Computed values

| formula | symmetry | system | method | remark | result | experiment |
|---|---|---|---|---|---|---|
| 1T-VTe2 | P-3m1 | -1.5% biaxial strain in the (0001) plane | r²SCAN+rVV10 | doubtful | energy relative to the unstrained cell 2.082 meV/atom; mean in-plane stress, positive in tension -0.691 GPa | - |
| Ti-Fe-Ga compound Ti3Fe4Ga | #123 | - | SCAN | - | volume 12.4 Å³/atom | - |
| niobium chromium carbide Nb3CrC3 | #160 | under biaxial strain of +1.5% in the (0001) plane | GGA-PBEsol | - | volume 11.5 Å³/atom | - |
| PdAl | Cmcm | on the lattice of AuAl | SG4 | - | density of states within about 0.2 eV of the Fermi level 0.424 states/eV per atom; mean Fermi velocity 7.814 10⁵ m/s | - |
| Ta-Rh compound TaRh5 | #65 | - | r2SCAN meta-GGA | - | density of states within about 0.2 eV of the Fermi level 0.746 states/eV per atom; shear modulus (Hill average) 150.9 GPa; Young's modulus (Hill average) 382.9 GPa; Poisson's ratio (Hill average) 0.269; longitudinal speed of sound in a polycrystal 5.946 km/s; transverse speed of sound in a polycrystal 3.342 km/s | - |
| iron cobalt silicide FeCoSi | #62 | - | DFT-LDA | - | magnetic moment 0.23 μB/atom | - |
| ScTiCu | Cmmm | - | GGA-PBEsol | without LO-TO splitting | highest zone-center phonon 256 cm-1 | - |
| ZrSnS2Se2 | #156 | under biaxial strain of +2.4% in the (0001) plane | rev-vdW-DF2 | - | electron effective mass 0.46 m_e | - |
| RhSbTe | Pmn21 | - | r2SCAN meta-GGA | - | density 8.430 g/cm³; mean distance to the nearest neighbour 2.631 Å; lattice constant a 4.029 Å; lattice constant b 5.346 Å; lattice constant c 6.443 Å; mean distance from the Rh site to its 6 nearest neighbours 2.653 Å | RhSbTe (pyrite type): density 8.96 g/cm³ (298 K, X-ray density) |
| Co-Pd-Au-In compound CoPdAu2In | #156 | - | HISS | - | volume 18.4 Å³/atom | - |
| iron nickel hafnium oxide FeNiHf2O6 | #146 | - | r2SCAN meta-GGA | - | volume 11.4 Å³/atom | - |
| Pb2Cd2S3Se | Pmm2 | - | GGA-PBEsol | without LO-TO splitting | highest zone-center phonon 255 cm-1 | - |
| potassium barium phosphide KBaP | #216 | - | r2SCAN meta-GGA | - | formation energy -0.87 eV/atom | - |
| In5Sb3S3 | #25 | - | B1WC | - | calculated smallest direct gap 0.612 eV; median energy of the optical transitions 4.369 eV | - |
| CuAlSiTe4 | #82 | - | mTASK | - | electron effective mass 0.60 m_e | - |
| O1-NiO2 | - | under +3.38% shear between [11-20] and [1-100] | DFT-LDA | - | energy relative to the unstrained cell 4.544 meV/atom; shear stress 4.779 GPa | - |
| P | #205 | 3 GPa | PBEsol+D3(BJ) | - | calculated band gap 0.00 eV | P (bulk phosphorene (black phosphorus)) at ambient pressure: band gap 0.3 eV (298 K, bulk) |
| hafnium ruthenium germanide HfRuGe | #62 | - | r2SCAN meta-GGA | - | volume 16.4 Å³/atom | - |
| Pd-Au-Ag-Sn compound Pd2AuAgSn4 | #164 | uniaxial strain ∥ [0001]: +0.5% | HSE06 hybrid DFT | - | density of states within about 0.2 eV of the Fermi level 0.293 states/eV per atom | - |
| GeMoF6 | #148 | - | GGA-PBEsol | - | magnetic moment 0.25 μB/atom | - |
| Bi2Ir2O7 | Fd-3m | +0.8% uniaxial strain along [111] | PET-MAD-S 1.6 (machine-learned potential) | - | volume 12.7 Å³/atom | - |
| Cu4N | Pm-3m | on the lattice of Co4N | r2SCAN meta-GGA | - | bulk modulus 247 GPa | - |
| Cd2BiSbO6 | #148 | - | B3PW91 | - | onset of strong absorption (10 per μm) 4.200 eV; reflectance at 589 nm 13.68 %; refractive index at 589 nm 2.174; extinction coefficient at 589 nm 0.000; refractive index at 193 nm 2.179; extinction coefficient at 193 nm 0.829 | - |
| Ba3Tb2O5Cl2 | #139 | - | GGA-PBEsol | - | volume 19.9 Å³/atom | - |
| MgCu2-type ZrFe2 | - | under biaxial strain of -1% in the (001) plane | SevenNet-0 (machine-learned potential) | - | energy relative to the unstrained cell 1.825 meV/atom; mean in-plane stress, positive in tension -2.027 GPa | - |
| C4H14Br2CoN2O6 | #14 | - | GGA-PBEsol | - | mean distance from the Br site to its 5 nearest neighbours 2.461 Å | - |
| SnC6Si | Amm2 | - | r²SCAN+rVV10 | doubtful: the k-mesh, or the interpolation on it, may be too coarse | reflectance at 589 nm 13.65 %; refractive index at 589 nm 1.627; extinction coefficient at 589 nm 0.797 | - |
| potassium yttrium indium chloride KYIn2Cl6 | #146 | - | MACE-MPA-0 (machine-learned potential) | - | bulk modulus 12 GPa | - |
| Ni-Co-Cu-In compound Ni2CoCuIn2 | #156 | under biaxial strain of -3% in the (0001) plane | PBEsol+DMFT | - | largest lasting moment of a d shell in the paramagnet 0.472 μB; largest instantaneous moment of a d shell 1.431 μB; mass enhancement of the quasiparticles 1.601 | - |
| C14H9I | #62 | - | rVV10 | - | calculated band gap 2.43 eV | - |
| W-Rh-Ni compound W2RhNi8 | #12 | - | GGA-PBEsol | - | calculated band gap 0.00 eV | - |
| Hf3SiO | #63 | under +2.25% shear between [100] and [010] | r2SCAN meta-GGA | - | density of states within about 0.2 eV of the Fermi level 0.260 states/eV per atom; energy relative to the unstrained cell 3.110 meV/atom; shear stress 2.833 GPa | - |